{"compound": "ordered AlAs0.4P0.6", "space_group": "#160", "method": "DD-r2SCANH", "calculated energy gap [eV]": 2.25}
{"compound": "LaH2I", "space_group": "R-3m", "system": "+4.5% shear strain between [11-20] and [1-100]", "method": "HSE06+D3(BJ)", "calculated energy gap [eV]": 3.01}